DFT results

CuZn2InSe4 (I-42m); perturbation theory (r2SCAN); electronic relative permittivity ε_el provided to AMSET: 8.0